Calculated properties

hexagonal NbNi2 [P6_3/mmc]; PBEsol; V/N 12.5 Å3/atom
rhombohedral CoPdNi2 [R3m]; r²SCAN; V/N 11.9 Å3/atom
rhombohedral Al9NiPt5 [R3]; r²SCAN; V/N 15.6 Å3/atom
monoclinic KLiZnTe2 [C2/m]; SevenNet-0 (machine-learned potential); V/N 30.6 Å3/atom
Ti4MoWP4 [P4/m]; LDA; V/N 13.6 Å3/atom
Y3AlSe2 [Immm]; LDA; V/N 23.3 Å3/atom
SrPbPt2F12 [R-3m]; r²SCAN; V/N 13.4 Å3/atom
Co3Al4 [R3m]; SevenNet-l3i5 (machine-learned potential); V/N 13.4 Å3/atom